With r2SCAN+U, we obtain for Ba3Nb2VO9 [P-3m1] (at 300 K) an a-axis κph within one 100 nm crystallite of 4.6 W/mK, a lattice thermal conductivity along the b axis within a single 100 nm grain of 4.6 W/mK and a lattice thermal conductivity along the c axis within a single 100 nm grain of 4.3 W/mK. Calculations on orthorhombic ZrPr2S5 [Pnma] (at 600 K) with r2SCAN yield an a-axis κph within one 100 nm crystallite of 0.97 W/mK, a lattice thermal conductivity along the b axis within a single 100 nm grain of 1.5 W/mK and a lattice thermal conductivity along the c axis within a single 100 nm grain of 1.2 W/mK. Calculations on tetragonal Ca5TeSe4 [I4/m] (at 300 K) with r2SCAN+rVV10 yield an a-axis κph within one 100 nm crystallite of 4.5 W/mK, a lattice thermal conductivity along the b axis within a single 100 nm grain of 4.5 W/mK and a lattice thermal conductivity along the c axis within a single 100 nm grain of 5.7 W/mK. Calculations on orthorhombic ZrCaS3 [Pnma] (at 600 K) with r2SCAN yield an a-axis κph within one 100 nm crystallite of 1.2 W/mK, a lattice thermal conductivity along the b axis within a single 100 nm grain of 1.7 W/mK and a lattice thermal conductivity along the c axis within a single 100 nm grain of 0.86 W/mK.